r2SCAN+rVV10 predicts that initially bare tetragonal SrTiO3(001), TiO2-ended, after replacing 2.5 O per nm² by S (1.21 nm² cell) (remark: a rebuilt layer, which a real surface needn't reach; from a provisional projection) has a mean S-Sr ICOHP for added S bonded to 1 Sr and 2 Ti of -1.12 eV, a mean Sr–S bond order ICOBI for added S bonded to 1 Sr and 2 Ti of 0.17, a ⟨ICOHP⟩_S–Ti for added S bonded to 1 Sr and 2 Ti of -3.53 eV and an avg. S–Ti ICOBI, added S coordinated by 1 Sr and 2 Ti atoms of 0.77.